DFT results

Al4Zn (R-3m); r2SCAN meta-GGA; spin polarization P of the electric current (P < 0 for minority spin): 0.00 %; lowest intraband plasma frequency over all polarization directions: 10.49 eV; ω_p (maximum over directions): 10.68 eV; ρλ figure of merit: 6.4 10⁻¹⁶ Ω m²; ρλ along the best axis: 6.3 10⁻¹⁶ Ω m²; ρλ along the worst axis: 6.7 10⁻¹⁶ Ω m²